Simulation summary

## 4H-Ge(0001) surface, hydrogen-terminated film, 13.4 Å thick
RPBE results
IP: 4.24 eV

## K$_{2}$S(111) surface in #225, 17.0 Å thick film
PBEsol results
IP: 3.27 eV